Calculated properties

ordered BeSe0.5S0.5 (space group Pmn21), wavelength: 248, thickness: 2000, diameter: 50, bias: 3, gap: HSE06, bands: semilocal; HSE06, with r2SCAN's spin-orbit correction; calculated band gap in the photodiode 3.42 eV
ScZr2B4N (space group R3m); r2SCAN; shear modulus 211 GPa; Young's modulus 485 GPa
Cs2Co3NbS4 (space group C222); r2SCAN (remark: the magnetic order is undecided); net moment 0.0 μB per atom
ordered WBSe2.75S0.25 (space group P-3m1); TASK; calculated band gap 1.7 eV
KSr3Ta4O12 (space group Im-3); r2SCAN, from the optical spectrum; plasma energy of the free electrons 4.49 eV
RbAgCdTe2 (space group Pnma), (100) surface; r2SCAN+rVV10; ionization potential 3.3 eV
Re2RuB6 (space group Cmcm); Meep, on r2SCAN; wire-grid extinction ratio at 248 nm 40.8 dB; wire-grid transmittance at 248 nm 39 %
BaLaC4 (space group C2/m); r2SCAN; energy of formation -0.2 eV per atom
TiRe2Al (space group Fm-3m); Meep, on r2SCAN; wire grid's extinction ratio at 365 nm 53.3 dB; wire grid's transmittance at 365 nm 55 %
TaW2Re (space group Fm-3m); HSE06; volume 16 Å³ per atom
Pt3HfO8 (space group P2/m); r2SCAN; bulk modulus 135 GPa
NiAu3O6 (space group P3121), temperature: 300, grain: 50; r2SCAN+U; share of the heat-carrying phonons' scattering that is by four-phonon collisions at 300 K by the Boltzmann equation in r2SCAN+U 3.7 %; free path beyond which half of the heat is carried at 300 K by the Boltzmann equation in r2SCAN+U 93.9 nm; share of the lattice thermal conductivity in r2SCAN+U at 300 K that is left in grains of 50 nm 39 %